First-principles data

Formula; Symmetry; System; Method; Lowest Γ-point phonon frequency excluding acoustic modes (imaginary reported as negative) [cm^-1]
InGa4P2As3; R3m; (0001) plane strained biaxially by -2.4%; PBEsol; 40.24